Simulation summary

Ba-Pd-Al compound BaPd<sub>2</sub>Al in R-3m, rhombohedral, neutral missing Pd atom, 52-atom cell / MS0 / D(E) averaged from about 0.4 eV below to about 0.4 eV above E<sub>F</sub> 0.459 states/eV per atom
Cu3Au-type Cu<sub>3</sub>Pt, Fe substitutional on Cu, 1 in 24 / DFT-PBEsol / D(E) averaged from about 0.4 eV below to about 0.4 eV above E<sub>F</sub> 0.467 states/eV per atom / spin polarization ratio near the Fermi energy -13.13 % / net spin magnetization integrated over the cell 4.056 μ_B / maximum site-projected spin moment 3.133 μ_B
AlB2-type TiB2 in P6/mmm, Pb substituting for Ti, 5.56% Pb / DFT-HSE06 / D(E) averaged from about 0.4 eV below to about 0.4 eV above E<sub>F</sub> 0.136 states/eV per atom
MoNiCu2 in P4mm, Pt substituting for Ni, 1 in 8 / DFT-r2SCAN / D(E) averaged from about 0.4 eV below to about 0.4 eV above E<sub>F</sub> 0.640 states/eV per atom
W-Pd compound WPd<sub>7</sub> in I4/mmm, tetragonal / AM05 / D(E) averaged from about 0.4 eV below to about 0.4 eV above E<sub>F</sub> 0.873 states/eV per atom
BaSrLa2Ti4O12 in I4/mmm / MS1 / D(E) averaged from about 0.4 eV below to about 0.4 eV above E<sub>F</sub> 0.275 states/eV per atom
TiMn2S6 in P-3m1 / rVV10 / D(E) averaged from about 0.4 eV below to about 0.4 eV above E<sub>F</sub> 0.353 states/eV per atom / spin polarization ratio near the Fermi energy -29.47 % / maximum site-projected spin moment 2.847 μ_B
Mg-Ag-Al compound Mg<sub>3</sub>Ag<sub>4</sub>Al in R-3m, rhombohedral / r2SCAN+D3(BJ)-ATM / D(E) averaged from about 0.4 eV below to about 0.4 eV above E<sub>F</sub> 0.248 states/eV per atom